Calculated properties

Compound & Space group & System & Functional & Remark & Result & measured \\
\hline
Al4P2AsSb & R3m, rhombohedral & (11-20) slab, thickness t = 4.1 Å & DFT (LDA) & - & ionisation energy 5.8 eV & - \\
aluminum antimonide (AlSb) & Cmcm, orthorhombic & (100) slab, thickness t = 8.2 Å & PBE+D4+SOC & doubtful: it includes the strain energy of another functional's geometry & surface energy 0.8 J m-2 & - \\
H2CoO2 & C2/m, monoclinic & - & r2SCAN+rVV10 & - & length of lattice vector a 5.524 Å; unit cell dimension b 3.124 Å; lattice parameter c 4.516 Å & - \\
Co-Fe compound CoFe & P21/m, monoclinic & (010) slab, thickness t = 11.8 Å & PET-OMat-S (machine-learned potential) & - & surface energy 2.3 J m-2 & - \\
HfSnSiGeO8 & Cmm2, orthorhombic & - & DFT-PBEsol & - & Voigt–Reuss–Hill shear modulus 120.7 GPa; isotropic Young's modulus in the Voigt–Reuss–Hill (VRH) scheme 309.0 GPa; max. Γ phonon freq. (computed cell) 825.5 cm^-1; enthalpy of mixing ΔH_mix from the Cmmm end members Sn2SiGeO8 and Hf2SiGeO8 9.339 meV atom⁻¹; Poisson's ratio (Voigt–Reuss–Hill average) 0.280; polycrystalline longitudinal elastic wave velocity v_l 7.526 km/s & - \\
CdZnTe2 & I-42d & (110) surface, 4.5 Å film & HSE06@PBE & - & ionisation energy 5.8 eV & - \\
rutile titanium dioxide & P42/mnm, tetragonal & (001) slab, thickness t = 5.9 Å & DFT-r2SCAN & - & E_vac − E_CBM 4.1 eV & TiO2 (rutile, P42/mnm): electron affinity = 3.9 eV (approximate) \\
ordered Sn0.25Si0.25Ge0.5 & P1, triclinic & neutral vacancy on the Sn sublattice (site 2 of 3), 24-atom host supercell & RPBE & - & calculated energy separation between the highest filled and lowest empty states 0.000 eV & - \\
In-W compound InW & Pm-3m, cubic & - & DFT (LDA) & - & D(E) averaged from about 0.4 eV below to about 0.4 eV above E_F 0.889 states/eV per atom; ΔH_mix from the Im-3m end members W and In 917.0 meV atom⁻¹ & - \\
ordered PtGe0.5Si0.5 & Pmc21, orthorhombic & - & DFT-PBE & - & D(E) averaged from about 0.2 eV below to about 0.2 eV above E_F 0.246 states/eV per atom & - \\
TiVP4O14 & P1, triclinic & neutral O self-interstitial, 40-atom host supercell & DFT-r2SCAN & - & calculated largest energy gap near the Fermi level 1.202 eV; calculated energy separation between the highest filled and lowest empty states 0.709 eV & - \\
D023 ZrAl3 & I4/mmm & W substituting for Zr, 25% W & DFT-PBEsol & - & D(E) averaged from about 0.4 eV below to about 0.4 eV above E_F 0.353 states/eV per atom & - \\
CoSnCl6 & R3 & sheet, 1 layer & rev-vdW-DF2 & - & D(E) averaged from about 0.2 eV below to about 0.2 eV above E_F 0.827 states/eV per atom; spin polarization around the Fermi energy -99.90 %; maximum local spin moment 2.465 Bohr magnetons & - \\
nickel carbide (Ni3C) & R-3c, rhombohedral & (10-10) slab, thickness t = 5.2 Å & DFT-PBEsol & - & work function Φ 5.0 eV & - \\
CuPt-ordered GaP0.5As0.5 & - & - & PW91 & - & calculated minimum direct band gap 1.021 eV & GaP0.5As0.5 (alloy, F-43m): smallest direct gap = 2.04 eV (polycrystal, 1e+17 carriers per cm³, 300 K, electroreflectance) \\
CdSnSb2 & P3m1 & - & optB88-vdW & without LO-TO splitting & highest-frequency Γ mode without LO–TO splitting 169 cm^-1 & - \\